{"compound": "YSc2Al3", "space_group": "P4/mmm", "method": "r²SCAN", "bulk modulus [GPa]": 75}
{"compound": "PdV3O9", "space_group": "C2/c", "method": "r²SCAN", "bulk modulus [GPa]": 35}
{"compound": "C2H6BaN8O4", "space_group": "C2/c", "method": "r²SCAN+rVV10", "bulk modulus [GPa]": 38}
{"compound": "Mg3Zn", "space_group": "Cmcm", "method": "r²SCAN", "bulk modulus [GPa]": 47}
{"compound": "SiBiP", "space_group": "P3m1", "method": "r²SCAN+rVV10", "bulk modulus [GPa]": 42}
{"compound": "Fe2TaSn", "space_group": "Fm-3m", "method": "r²SCAN", "bulk modulus [GPa]": 168}
{"compound": "Cu2FeGeS4", "space_group": "Pmn21", "method": "r²SCAN", "bulk modulus [GPa]": 81}
{"compound": "Ba3Au2Si4", "space_group": "C2/m", "method": "r²SCAN", "bulk modulus [GPa]": 60}
{"compound": "Ti4InPN2", "space_group": "P-6m2", "method": "r²SCAN", "bulk modulus [GPa]": 171}
{"compound": "brucite Mg(OH)2", "space_group": "P-3m1", "method": "r²SCAN+rVV10", "bulk modulus [GPa]": 61, "measured": "bulk modulus = 39.6 GPa (brucite)"}
{"compound": "YSnSe", "space_group": "P4/nmm", "method": "r²SCAN+rVV10", "bulk modulus [GPa]": 73}
{"compound": "Ba2AuBi", "space_group": "Fm-3m", "method": "r²SCAN+rVV10", "bulk modulus [GPa]": 35}
{"compound": "YSc2Cu", "space_group": "Cmcm", "method": "r²SCAN", "bulk modulus [GPa]": 62}
{"compound": "Rb3TlCl6", "space_group": "P21/c", "method": "r²SCAN+rVV10", "bulk modulus [GPa]": 19}
{"compound": "Nb4InC2Se", "space_group": "P-6m2", "method": "r²SCAN", "bulk modulus [GPa]": 173}
{"compound": "Ba5PbP2", "space_group": "I4/mcm", "method": "r²SCAN+rVV10", "bulk modulus [GPa]": 27}